DFT results

*CH3CH2CCH → *CH3CH2CC + *H on the Co/Si-terminated CoSi2(110) facet by r2SCAN+rVV10//rev-vdW-DF2 (remark: not checked against measurements) → reaction energy (each species adsorbed separately) 0.89 eV
4H-SiC(0001), with one H on each top Si atom, etch step (*C)3Si• + FNO(g) → (*C)3SiF + NO(g) (the dangling bond taking F from FNO), 0.98 nm² cell by rev-vdW-DF2//r2SCAN+rVV10 (remark: not checked against measurements; on the hexagonally stacked one of this polytype's two terraces) → reaction energy (from the separated reactants to the separated products) -3.34 eV, desorption energy of the gaseous product 0.10 eV
Ru(10-10) at a terrace loading of 1.1 Cl/nm², etch step *RuOCl2 + *Cl → RuOCl3(g) (the Ru is an adatom, and takes Cl from the terrace), cell area 0.92 nm² by RPBE//r2SCAN+rVV10 (remark: not checked against measurements; its electronic state is in doubt; r2SCAN+rVV10's magnetism here may be an artefact; the open-shell product is less sure) → reaction energy (to the separated products) 5.79 eV, desorption energy of the gaseous product 5.23 eV
chlorinated monoclinic HfO2(-111), with 9.2 Cl per nm², ligand transfer Cl* + Zn(CH3)2 → CH3* + ZnCl(CH3), which hands CH3 to a top Hf atom (originally bonded to 4 O and 3 Cl), 1.31 nm² cell by ωB97M-V//r2SCAN+rVV10 (remark: not checked against measurements; a far lower form of the product probably exists; includes the strain of a crowded layer; the product has a lower form) → reaction energy (from the separated reactants to the separated products) 1.50 eV, desorption energy of the gaseous product 0.99 eV
the reaction Hf(CH3O)(MeCp)2(CH2)* → Hf(CH3O)(MeCp)2* + CH2* on Hf/N-terminated HfN(100) by rev-vdW-DF2 (remark: this method puts whole depositions too far uphill) → reaction energy (each species adsorbed separately) 0.49 eV
amorphous silicon oxycarbide with 9% C and no H (modelled as Si42C10O64), reaction Si-O + HBr → Si-Br + H-O of one molecule with one Si-O bond, lowest found in a search over such bonds by r2SCAN+rVV10 (remark: this method missed its lab check on reaction energies; the glass is a bond-switching model) → reaction energy (from the free gas and the empty glass, negative if favourable) -1.04 eV
reaction Ru(tmm)(CO)3* → Ru(CO)3* + tmm* on Al/Ru-terminated RuAl(110), tmm: trimethylenemethane by RPBE//rev-vdW-DF2 (remark: this method puts whole depositions too far uphill; a pose with a barely broken bond is lower) → reaction energy (each species adsorbed separately) -0.86 eV
amorphous SiO2 with a surface OH concentration of 4.1 × 10¹⁴ cm⁻², etch step (*O)2Si(OH)2 + HF(g) + NH3(g) → (*O)2SiF(OH) + H2O(g) + NH3(g) (HF replacing OH, with NH3 as the proton's relay), initial first coordination shell of one Si: four O neighbors at 1.60, 1.63, 1.64, 1.64 Å, in-plane cell area 1.45 nm² by HSE06-D3(BJ)//r2SCAN+rVV10 (remark: not checked against measurements; one patch of a glass that a learned potential made; one site of one small amorphous model; the surface is metastable, as it has a lower form) → reaction energy (from the separated reactants to the separated products) -0.19 eV, reaction energy (from the separated reactants to the separated products, at the best site found) -0.27 eV, reaction energy (from the separated reactants to the adsorbed products, before desorption) -1.03 eV, desorption energy of both gaseous products 0.83 eV
the reaction dmap* → CH3CHCH2N(CH3)CH3* + O* on Al/Cu-terminated θ-CuAl2(101), dmap: 1-dimethylamino-2-propoxide by RPBE//rev-vdW-DF2 (remark: not checked against measurements) → reaction energy (each species adsorbed separately) -0.42 eV
the reaction CH3* → CH2* + H* on Mo/Si-terminated tetragonal MoSi2(110) by rev-vdW-DF2 (remark: not checked against measurements) → reaction energy (each species adsorbed separately) -0.06 eV
dissociation of adsorbed H2O2 into 2 adsorbed OH on Ir(111) at a Cl precoverage of 7.8 nm⁻², A = 1.03 nm² by RPBE//rev-vdW-DF2 (remark: not checked against measurements; the layer rearranges into a higher form than its reference, and a lower one may exist; the search may have missed a lower arrangement of the layer) → reaction energy (each species adsorbed separately) -1.70 eV
Na2Si2O5 (amorphous), reaction Na-O + H2 → Na-H + H-O of one molecule with one Na-O bond, at one typical 2.24 Å bond of the attacked NaO5 unit, leaving-group O attached to 1 Si and 3 Na, its other bonds at 86°, 116° and 120° to this one by rev-vdW-DF2 on r2SCAN+rVV10 geometries (remark: the same calculation in r2SCAN+rVV10 missed its lab check on reaction energies; a learned potential made the glass; other bonds change too; the search is unsure in glasses with a metal; the attacked bond doesn't fully break; includes a lasting rearrangement of the glass) → reaction energy (from the free gas and the empty glass, negative if favourable) 1.65 eV